1. Cd2Zn5Se7 (R3m): PET-MAD-S 1.6 (machine-learned potential) compression modulus 56 GPa
2. MgCd6SeTe6 (R3m): DFT (PBEsol) compression modulus 41 GPa
3. ZnHfF6 (R-3): DFT (PBEsol) compression modulus 6 GPa
4. YZrCu2Al2 (P-6m2): DFT (PBEsol) compression modulus 98 GPa
5. BaCaNi2Si2 (P4mm): DFT (PBEsol) compression modulus 28 GPa
6. MgYNiCu (F-43m): MACE-MPA-0 (machine-learned potential) compression modulus 66 GPa
7. Sc3As2Bi (P-3m1): DFT (PBEsol) compression modulus 82 GPa
8. Rb2RuClBr5 (I4mm): PET-OMat-S (machine-learned potential) compression modulus 10 GPa
9. AgAuCuNbTe4 (P222): PET-MAD-S 1.6 (machine-learned potential) compression modulus 27 GPa
10. Rh2CdGa3 (Fmmm): PET-MAD-S 1.6 (machine-learned potential) compression modulus 112 GPa
11. Pb3CdSeTe3 (Amm2): DFT (PBEsol) compression modulus 32 GPa
12. CsAgTe (P-6m2): DFT (PBEsol) compression modulus 27 GPa